DFT results

When an In atom (neighbours O at 2.03, 2.04, 2.05 and 2.09 Å; nearest metal Ga at 3.24 Å; 5.73 Å from the defect) at an O vacancy (charge +1; the missing O was bonded to 2 In, 1 Ga and 1 Zn; nearest metals In at 2.0 Å, Zn at 2.2 Å, Ga at 2.3 Å, In at 2.8 Å and Zn at 3.2 Å) in a-InGaZnO4 is calculated with r2SCAN (remark: not checked against measurements; a learned potential made the glass; it may ionize in a larger cell; this method's Ga and In couplings were 30 to 70% too small in two measured radicals; the isotropic part lacks core polarization; this form is never the stable one in HSE06), the isotropic ¹¹⁵In hyperfine coupling is 64.0 MHz, the principal ¹¹⁵In hyperfine value (smallest in size) is 63.2 MHz, the principal ¹¹⁵In hyperfine value (middle in size) is 63.6 MHz and the principal ¹¹⁵In hyperfine value (largest in size) is 65.1 MHz.